Compound  Space group  System  Functional  Result
NbRuIn<sub>2</sub>Sn<sub>3</sub>  R3m  -  r2SCAN meta-GGA  calculated density 8.17 g/cm3; formation energy with respect to competing phases 274 meV atom⁻¹; cohesive energy (E<sub>coh</sub>) 3.80 eV per atom; N(E<sub>F</sub>) 0.26 per eV per atom
Sc3Rh3P2S  P-62m  -  r2SCAN meta-GGA  calculated density 6.53 g/cm3; cohesive energy (E<sub>coh</sub>) 5.57 eV per atom; N(E<sub>F</sub>) 0.259 per eV per atom
Cs<sub>5</sub>KAsI<sub>3</sub>  P4/nmm  -  r2SCAN meta-GGA  calculated density 4.19 g/cm3; formation energy with respect to competing phases 45 meV atom⁻¹; cohesive energy (E<sub>coh</sub>) 2.29 eV per atom
Ti<sub>3</sub>V<sub>2</sub>N<sub>5</sub>  P2/c  -  r2SCAN meta-GGA  calculated density 5.64 g/cm3; formation energy with respect to competing phases 42 meV atom⁻¹; cohesive energy (E<sub>coh</sub>) 6.40 eV per atom; N(E<sub>F</sub>) 0.38 per eV per atom
Cs<sub>3</sub>PrN<sub>2</sub>  P-42<sub>1</sub>m  -  r2SCAN meta-GGA  calculated density 2.50 g/cm3; formation energy with respect to competing phases 187 meV atom⁻¹; N(E<sub>F</sub>) 0.71 per eV per atom
MgCd<sub>2</sub>As<sub>2</sub>  P4<sub>2</sub>/nmc  -  r2SCAN+rVV10  calculated density 5.37 g/cm3; formation energy with respect to competing phases 36 meV atom⁻¹; cohesive energy (E<sub>coh</sub>) 2.45 eV per atom
CaCdO<sub>2</sub>  R-3m  -  r2SCAN+rVV10  calculated density 5.81 g/cm3; formation energy with respect to competing phases 0 meV atom⁻¹; cohesive energy (E<sub>coh</sub>) 4.62 eV per atom
YAu2InSe5  P-1  -  r2SCAN+rVV10  calculated density 6.74 g/cm3; formation energy with respect to competing phases 42 meV atom⁻¹; cohesive energy (E<sub>coh</sub>) 3.92 eV per atom
VCu  Pbcm  -  DFT (PBEsol)  calculated density 7.81 g/cm3; N(E<sub>F</sub>) 0.70 per eV per atom
MnCo<sub>2</sub>Ga<sub>5</sub>  R-3m  -  r2SCAN meta-GGA  calculated density 7.20 g/cm3; formation energy with respect to competing phases 110 meV atom⁻¹; cohesive energy (E<sub>coh</sub>) 3.46 eV per atom; N(E<sub>F</sub>) 0.61 per eV per atom
Cs<sub>4</sub>TeS  P4/mmm  -  r2SCAN meta-GGA  calculated density 3.66 g/cm3; formation energy with respect to competing phases 17 meV atom⁻¹; cohesive energy (E<sub>coh</sub>) 2.54 eV per atom
Co7Fe2Si3O16  R3m  -  r2SCAN meta-GGA  calculated density 5.25 g/cm3; formation energy with respect to competing phases 56 meV atom⁻¹; cohesive energy (E<sub>coh</sub>) 5.45 eV per atom
InTaO2  Pmm2  -  r2SCAN meta-GGA  calculated density 7.86 g/cm3; formation energy with respect to competing phases 57 meV atom⁻¹; cohesive energy (E<sub>coh</sub>) 6.12 eV per atom; N(E<sub>F</sub>) 0.16 per eV per atom
Hg<sub>4</sub>SiO<sub>4</sub>  P1  -  r2SCAN+rVV10  calculated density 9.53 g/cm3; formation energy with respect to competing phases 34 meV atom⁻¹; cohesive energy (E<sub>coh</sub>) 3.34 eV per atom
MgB<sub>4</sub>O<sub>6</sub>F<sub>2</sub>  P4<sub>1</sub>2<sub>1</sub>2  -  r2SCAN+rVV10  calculated density 2.99 g/cm3; formation energy with respect to competing phases 85 meV atom⁻¹; cohesive energy (E<sub>coh</sub>) 6.32 eV per atom
Na<sub>15</sub>Nd<sub>12</sub>Bi<sub>7</sub>O<sub>36</sub>  P1  -  r2SCAN+rVV10  calculated density 6.21 g/cm3; formation energy with respect to competing phases 60 meV atom⁻¹
CaCdVO<sub>3</sub>Te  P2<sub>1</sub>/m  -  r2SCAN meta-GGA  calculated density 4.52 g/cm3; formation energy with respect to competing phases 105 meV atom⁻¹; cohesive energy (E<sub>coh</sub>) 4.88 eV per atom
epsilon1-Cu3Ge  Pmmn  no spin  r2SCAN meta-GGA  calculated density 8.84 g/cm3; cohesive energy (E<sub>coh</sub>) 3.88 eV per atom; N(E<sub>F</sub>) 0.262 per eV per atom
CoNi<sub>2</sub>B<sub>3</sub>  Cmcm  -  r2SCAN meta-GGA  calculated density 7.40 g/cm3; formation energy with respect to competing phases 6 meV atom⁻¹; cohesive energy (E<sub>coh</sub>) 5.69 eV per atom; N(E<sub>F</sub>) 0.33 per eV per atom
Co<sub>4</sub>VO<sub>6</sub>(PO<sub>4</sub>)  C2  -  r2SCAN+U  calculated density 4.38 g/cm3; formation energy with respect to competing phases 52 meV atom⁻¹
MgSbTe  P4/mmm  -  r2SCAN+rVV10  calculated density 4.94 g/cm3; formation energy with respect to competing phases 250 meV atom⁻¹; cohesive energy (E<sub>coh</sub>) 2.81 eV per atom; N(E<sub>F</sub>) 0.11 per eV per atom
V<sub>2</sub>Au<sub>3</sub>P<sub>3</sub>  C2/m  -  r2SCAN+rVV10  calculated density 10.82 g/cm3; formation energy with respect to competing phases 74 meV atom⁻¹; cohesive energy (E<sub>coh</sub>) 4.42 eV per atom; N(E<sub>F</sub>) 0.24 per eV per atom
Sc<sub>3</sub>MgH<sub>6</sub>  R-3m  -  r2SCAN meta-GGA  calculated density 2.62 g/cm3; formation energy with respect to competing phases 52 meV atom⁻¹; cohesive energy (E<sub>coh</sub>) 3.40 eV per atom; N(E<sub>F</sub>) 0.21 per eV per atom
CuI2  P42/nmc  -  r2SCAN+rVV10  calculated density 5.51 g/cm3; cohesive energy (E<sub>coh</sub>) 2.49 eV per atom; N(E<sub>F</sub>) 0.95 per eV per atom